First-principles data

Calculations on a Ga atom (bonded to 4 O at 1.81 to 1.87 Å) in amorphous In-Ga-O with In:Ga = 1:5 (defect-free quenched configuration #8) with HSE06 on r2SCAN geometries (remark: such values missed their lab check; a learned potential made the glass) yield a nuclear quadrupole coupling constant C_Q of ⁷¹Ga of 15.7 MHz.

Calculations on a Ga atom (bonded to 6 O at 1.93 to 2.34 Å) in amorphous In-Ga-O with In:Ga = 1:1 (defect-free quenched configuration #6) with HSE06 on r2SCAN geometries (remark: such values missed their lab check; a learned potential made the glass) yield a nuclear quadrupole coupling constant C_Q of ⁷¹Ga of 18.0 MHz.

With r²SCAN, we obtain for a Ga atom (bonded to 4 O; 3.32 Å from the defect) at an O vacancy holding one H (charge -1; as H on metal; the missing O was bonded to 3 Ga; nearest metals Ga at 1.5 Å, Ga at 1.7 Å, Ga at 2.0 Å, Ga at 3.1 Å and Ga at 3.3 Å) in amorphous Ga2O3 (remark: such values missed their lab check; a learned potential made the glass; metals trap two of the electrons) a nuclear quadrupole coupling constant C_Q of ⁷¹Ga of 15.0 MHz and an asymmetry parameter η of the electric field gradient tensor of 0.26.

Calculations on a Ga atom (bonded to 4 O at 1.81 to 1.99 Å) in amorphous Ga-Zn-O with Ga:Zn = 1:1 (defect-free quenched configuration #4) with r²SCAN (remark: such values missed their lab check; a learned potential made the glass) yield a nuclear quadrupole coupling constant C_Q of ⁷¹Ga of 29.3 MHz and an asymmetry parameter η of the electric field gradient tensor of 0.64.

With r²SCAN, we obtain for a Ga atom (bonded to 4 O at 1.81 to 1.90 Å) in amorphous In-Ga-Zn oxide (In:Ga:Zn = 1:3:6) (defect-free, quenched sample 7) (remark: such values missed their lab check; a learned potential made the glass; the sign means little, as η is near 1) a nuclear quadrupole coupling constant C_Q of ⁷¹Ga of -12.3 MHz and an asymmetry parameter η of the electric field gradient tensor of 0.94.

Calculations on a Ga atom (with a share of the trapped electrons; neighbours O at 1.84, 1.86 and 2.03 Å; nearest metal Ga at 2.37 Å; 1.58 Å from the defect) at an O vacancy (charge 0; the missing O was bonded to 3 Ga; nearest metals Ga at 1.6 Å, Ga at 1.7 Å, Zn at 3.4 Å, Zn at 3.4 Å and Ga at 3.5 Å) in amorphous Ga-Zn-O with Ga:Zn = 2:1 with LAK on r2SCAN geometries (remark: such values missed their lab check; a learned potential made the glass; includes a lasting rearrangement of the glass) yield a nuclear quadrupole coupling constant C_Q of ⁷¹Ga of 31.8 MHz and an asymmetry parameter η of the electric field gradient tensor of 0.81.

With LAK on r2SCAN geometries, we obtain for a Ga atom (bonded to 4 O; 3.61 Å from the defect) at an O vacancy (charge +2; the missing O was bonded to 2 Ga and 1 Zn; nearest metals Ga at 2.3 Å, Zn at 2.4 Å, Ga at 2.6 Å, Ga at 3.5 Å and Ga at 3.6 Å) in amorphous multicomponent oxide with In, Ga and Zn cations in a mole ratio of 1:4:1 (remark: such values missed their lab check; a learned potential made the glass) a nuclear quadrupole coupling constant C_Q of ⁷¹Ga of -15.5 MHz.

With HSE06 on r2SCAN geometries, we obtain for a Ga atom (bonded to 6 O; 3.39 Å from the defect) at interstitial H (charge -1; as H on metal; nearest metals In at 1.9 Å, In at 1.9 Å, Ga at 2.3 Å, In at 3.2 Å and Ga at 3.3 Å) in amorphous In-Ga oxide (In:Ga = 2:1) (remark: such values missed their lab check; a learned potential made the glass; usually not the lowest form at this charge; the sign means little, as η is near 1) a nuclear quadrupole coupling constant C_Q of ⁷¹Ga of -11.1 MHz.